## orthorhombic hafnium oxide in Pca21, As_O, Wyckoff 4a site, coordinated by 3 Hf and 1 O, mean neighbour distance 2.21 Å
hybrid DFT (HSE06) results
remark: an unsure finite-size correction; the host's gap may be too narrow; not checked against measurements
(+5/+3) CTL above the VBM: 2.28 eV
(+5/+3) CTL below the CBM: 3.79 eV

## decomposition of chemisorbed or physisorbed CH3NC(CH3)NCH2 to surface-bound CH3NC(CH3)NCH and H on Al/Rh-terminated RhAl(110)
harmonic transition-state theory on rev-vdW-DF2 results
remark: this method missed its lab check on barriers
log10 of the forward rate constant in s⁻¹ at 200 °C: 7.1
log10 of the forward rate constant in s⁻¹ at 300 °C: 8.2
log10 of the forward rate constant in s⁻¹ at 400 °C: 9.0
300 °C reverse rate constant per site at unit coverages, log10(k/s⁻¹): 7.7
log10 of the reaction probability per incident gas molecule at 300 °C: 0.0

## the gas-phase dissociative electron attachment e⁻ + YH2(OH) → YH2 + OH⁻
ωB97M-V//ωB97X-D3(BJ) results
remark: not checked against measurements
Eth (thermochemical, 0 K): 3.96 eV

## Si2H6 adsorbed on Si(110)-(1×1)-H with monolayer H termination of the top Si atoms, associative (non-dissociative) adsorption at 0.80 nm⁻²
RPBE-D3//r2SCAN+rVV10 results
remark: not checked against measurements
adsorbate binding energy Eb (more negative = stronger binding): -0.24 eV